DFT results

* Zn5In2Te8 (I-4m2): r2SCAN+rVV10 lattice contribution to the thermal conductivity along a at room temperature (Boltzmann transport, r2SCAN functional) 4.58 W m-1 K-1, b-axis lattice thermal conductivity at room temperature from the Boltzmann transport equation with r2SCAN 4.58 W m-1 K-1, lattice thermal conductivity along the c axis at room temperature (BTE, r2SCAN) 4.50 W m-1 K-1, phonon MFP at 50% of cumulative κL at room temperature from the Boltzmann transport equation with r2SCAN 79.8 nm, directionally averaged lattice thermal conductivity κl at room temperature for a monoisotopic composition (Peierls–Boltzmann equation, r2SCAN) 4.64 W m-1 K-1, four-phonon (4ph) share of scattering among the phonons responsible for heat transport at room temperature from the Peierls–Boltzmann equation in r2SCAN 13.8 %
* Ba3Fe2WO9 (P63mc): r2SCAN+U piezoelectric charge coefficient d33 along the direction of its maximum 5.5 pC/N, maximum longitudinal piezoelectric stress coefficient 0.92 C m⁻², largest thin-film transverse piezoelectric coefficient e31,f 0.51 C m⁻², hydrostatic piezoelectric coefficient dh 5.3 pC/N, minimum principal strain per unit electric field along the polar axis 1.4 pC/N, largest shear piezoelectric strain constant 11.3 pC/N
* TlCuZrS3 (Cmcm): HSE06+D3 magnetic moment per atom 0.0 μB per atom
* Ti3Sn (Cmcm): r2SCAN meta-GGA shear modulus of elasticity 50 GPa, E 131 GPa
* Zr5In2C3 (0001) surface (R-3m): r2SCAN meta-GGA surface formation energy 1.7 J m-2
* NiTiTeO6 (P-31c): Boltzmann equation in r2SCAN+U (remark: without scattering by spins) lattice thermal conductivity anisotropy κ_max/κ_min at room temperature (r2SCAN+U, BTE) 1.21, r2SCAN+U BTE phonon thermal conductivity κph in the direction of poorest heat conduction at room temperature 6.69 W m-1 K-1, average κ_lat (r2SCAN+U, 300 K) 7.65 W m-1 K-1
* SrPd2Sn4 (Cmcm): r2SCAN+rVV10 bulk modulus 73 GPa
* AgMg2GaTe4 (Pmn21), temperature: 300: r2SCAN+rVV10 lattice thermal conductivity along the c axis at room temperature (BTE, r2SCAN) 2.17 W m-1 K-1
* YCo2Ge2 (I4/mmm): r2SCAN meta-GGA heat of formation -0.6 eV atom⁻¹
* TlCuThSe3 (Cmcm): HSE06 hybrid DFT calculated minimum direct band gap 2.51 eV, calculated SOC-corrected band gap 2.39 eV
* La5Pt2 (100) surface (C2/c): r2SCAN meta-GGA WF 2.5 eV
* TiNi6Cu (201) surface (P4/mmm): r2SCAN meta-GGA WF 4.8 eV